HSE06 run on rhombohedral Bi3InTe6 in R3m finished: calculated minimum direct band gap = 0.95 eV